Within BEEF-vdW, Gd2W4O15 (space group P21/c, monoclinic) is found to have a calculated least direct gap of 3.18 eV. As measured, La2O3 (C-form, Ia-3) has an optical gap of 5.6 eV (film, onset of strong absorption, UV absorption edge). La2O3 (space group R-3, rhombohedral) was studied in DFT (r2SCAN), where its calculated least direct gap equals 4.01 eV. La3BiO7 (space group Cmcm, orthorhombic) was studied in r2SCANh, where its calculated least direct gap equals 2.98 eV, its calculated band gap with spin-orbit coupling equals 2.74 eV, its density equals 7.01 g/cm³ and its energy above competing phases equals -59 meV/atom. Within hybrid DFT (HSE06), Sr6Nb2O11 (space group P1) is found to have a calculated least direct gap of 5.12 eV and a calculated band gap with spin-orbit coupling of 5.05 eV. Within hybrid DFT (HSE06), Sb(BF4)F4 (space group P21/c, monoclinic) is found to have a calculated least direct gap of 6.81 eV. Within hybrid DFT (HSE06), Ca3NBr3 (space group P21/m, monoclinic) is found to have a calculated least direct gap of 3.77 eV and a calculated band gap with spin-orbit coupling of 3.76 eV. Measurements on GeS2 (amorphous) find an optical gap of 3.07 eV (298 K, Tauc gap). Within hybrid DFT (HSE06), GeS2 (space group I-42d) is found to have a calculated least direct gap of 3.85 eV and a calculated band gap with spin-orbit coupling of 3.69 eV. Within r2SCAN+U, Sr2CrO5 (space group C2/m, monoclinic) is found to have a calculated least direct gap of 1.11 eV.